Simulation summary

With r²SCAN, we obtain for hexagonal BiZr3Te2 (#189) a ΔH_f of -0.8 eV atom⁻¹.
With HSE06 with spin-orbit coupling, we obtain for orthorhombic AgHg2GaS4 (#31) a computed VBM–CBM gap of 1.3 eV.
Calculations on orthorhombic LaAsSe (#62) (temperature: 600, bands: hse06, carriers: holes, doping: 19) with strained cells' stresses (r2SCAN+rVV10) yield a longitudinal elastic constant supplied to AMSET of 122 GPa.
With a fit to the RPA's screening (on r2SCAN's bands), we obtain for monoclinic Mg2AlF7 (#12) an inverse screening length of 1.48 Å⁻¹.
With r²SCAN, we obtain for monoclinic CaAl2S3 (#12) a ΔH_f of -1.4 eV atom⁻¹.
Calculations on tetragonal Cu3SeS2 (#119) with G₀W₀@r2SCAN yield a G0W0 electron inelastic mean free path at 5 eV of 4.2 nm, a hot-hole lifetime at 2 eV (G0W0) of 2.2 fs and a G0W0 hole inelastic mean free path at 2 eV of 0.5 nm.
With r2SCAN+rVV10, we obtain for Al3Ge10P3 (Pmm2) a ΔH_f of -0.2 eV atom⁻¹.
Calculations on cubic PbBi2ThSi3O12 (#198) with HSE yield a computed electronic band gap E_g with SOC included of 5.07 eV.
With HSE, we obtain for orthorhombic KLi2Al3AsP3 (#44) a computed VBM–CBM gap of 0.9 eV.
Calculations on tetragonal HfBeSi (#109) with r2SCAN+rVV10, from the Fermi surface yield an average unscreened plasma frequency of 2.19 eV.
Calculations on SrNi7Co6O18 (P-1) with r2SCAN+U yield a ρ of 6.11 g cm⁻³ and an energy relative to the most stable decomposition products of 82 meV per atom.
Calculations on orthorhombic K5InSe4 (#31) with HSE yield a computed VBM–CBM gap of 2.9 eV.
With r²SCAN, we obtain for K2Pt2Ge (Immm) a computed VBM–CBM gap of 0.0 eV.
Calculations on cubic Cs2NaAs3O9 (#198) (temperature: 300) with Boltzmann equation in PET-MAD, on a structure that the potential relaxed and DFT didn't yield a direction-averaged lattice thermal conductivity at 300 K from the phonon BTE with a machine-learning interatomic potential of 0.39 W/(m·K), a κ_L along the highest-κ_L direction (BTE, MLIP, 300 K) of 0.39 W/(m·K), a lattice thermal conductivity along the least conductive direction at 300 K (BTE, machine-learned potential) of 0.39 W/(m·K), a highest-to-lowest directional ratio of lattice thermal conductivity κ_l at 300 K obtained by solving the BTE with a machine learning potential (MLP) of 1.00, an average isotopically pure lattice thermal conductivity at 300 K (BTE, machine-learning potential) of 0.39 W/(m·K) and a MLIP-BTE average phonon linewidth normalized by frequency at 300 K of 6.20 %.
With r²SCAN, we obtain for orthorhombic Lu3O4Br (#63) a ΔH_f of -3.6 eV atom⁻¹.
Calculations on LuAlGeO5 (Pbam) (temperature: 300) with r²SCAN yield a lattice contribution to the thermal conductivity at 300 K, maximized over direction (Boltzmann equation, r2SCAN functional) of 8.63 W/(m·K), a direction-averaged phonon thermal conductivity of the isotopically pure crystal at 300 K from the Boltzmann transport equation with r2SCAN of 8.05 W/(m·K), a 4-phonon to total scattering rate ratio for heat-carrying modes (phonon BTE, r2SCAN, 300 K) of 3.8 %, a MFP below which phonons contribute 50% of κ_lat at 300 K (r²SCAN, BTE) of 68.6 nm, a κ_L along a at 300 K (BTE, r2SCAN) of 6.79 W/(m·K) and a b-axis lattice thermal conductivity at 300 K from the Boltzmann transport equation with r2SCAN of 8.63 W/(m·K).
Calculations on GdIn3O6 (Ia-3) with r²SCAN yield a shear modulus of elasticity of 58 GPa and a Young's modulus (Y) of 154 GPa.
With r2SCAN+rVV10, from the optical spectrum, we obtain for Bi8Se (P-3m1) a plasma frequency ω_p of the free electrons of 7.36 eV.
Calculations on the (40-1) facet of monoclinic Cs4Al2O4(O2) (#5) with r²SCAN yield a specific surface energy of 0.5 J/m2.
With r²SCAN, we obtain for LaTe (P-6m2) a computed VBM–CBM gap of 0.0 eV. In experiments on LaTe (NaCl type, Fm-3m), the band gap is 0 eV (a metal, no gap).
Calculations on monoclinic As2Te2Se (#14) (temperature: 300) with Boltzmann equation in PET-MAD, on a structure that the potential relaxed and DFT didn't yield a direction-averaged lattice thermal conductivity at 300 K from the phonon BTE with a machine-learning interatomic potential of 0.53 W/(m·K), a κ_L along the highest-κ_L direction (BTE, MLIP, 300 K) of 0.73 W/(m·K), a lattice thermal conductivity along the least conductive direction at 300 K (BTE, machine-learned potential) of 0.33 W/(m·K), a highest-to-lowest directional ratio of lattice thermal conductivity κ_l at 300 K obtained by solving the BTE with a machine learning potential (MLP) of 2.23, an average isotopically pure lattice thermal conductivity at 300 K (BTE, machine-learning potential) of 0.53 W/(m·K) and a MLIP-BTE average phonon linewidth normalized by frequency at 300 K of 2.37 %.
With r²SCAN, we obtain for hexagonal LuGaO3 (#194) a net magnetization of 0.0 Bohr magnetons per atom.
Calculations on orthorhombic Cu2GeO3 (#36) (temperature: 600, bands: hse06, carriers: holes, doping: 19) with perturbation theory (r2SCAN+U) yield a clamped-ion permittivity ε_∞ used for AMSET transport calculations of 4.1.
Calculations on trigonal DyLuZn2Ga2 (#156) with r²SCAN yield a bulk modulus K of 85 GPa.
Calculations on orthorhombic BiCuTe2 (#62) with r2SCAN+rVV10 yield a ρ of 7.38 g cm⁻³, an energy relative to the most stable decomposition products of 50 meV per atom and a cohesive energy of 3.06 eV atom⁻¹.
With HSE, we obtain for triclinic Ba4Ca2NdAgHf8O24 (#1) (remark: 4f levels left out) a computed VBM–CBM gap of 5.0 eV.
Calculations on the (10-10) facet of hexagonal Li3Zn2Sn4 (#194) with r²SCAN yield a work function φ of 3.9 eV.
With Boltzmann equation in PET-MAD, on a structure that the potential relaxed and DFT didn't, we obtain for tetragonal Zn3Ga2Ge3N8 (#81) (temperature: 300) a direction-averaged lattice thermal conductivity at 300 K from the phonon BTE with a machine-learning interatomic potential of 68.28 W/(m·K), a κ_L along the highest-κ_L direction (BTE, MLIP, 300 K) of 68.84 W/(m·K), a lattice thermal conductivity along the least conductive direction at 300 K (BTE, machine-learned potential) of 67.16 W/(m·K), a highest-to-lowest directional ratio of lattice thermal conductivity κ_l at 300 K obtained by solving the BTE with a machine learning potential (MLP) of 1.02, an average isotopically pure lattice thermal conductivity at 300 K (BTE, machine-learning potential) of 75.01 W/(m·K) and a MLIP-BTE average phonon linewidth normalized by frequency at 300 K of 0.48 %.
With r²SCAN, we obtain for Cs3Pt (Pnma) a mean atomic volume of 52 Å³/atom.
With HSE06+D3, we obtain for tetragonal ZnInGaSnP4 (#82) a mean atomic volume of 22 Å³/atom.
Calculations on the (21-30) facet of hexagonal Sc2SiBSe (#194) with r²SCAN yield a specific surface energy of 1.3 J/m2.
With r2SCAN+U, we obtain for Li2VO3 (C2/m) a mean atomic volume of 9 Å³/atom.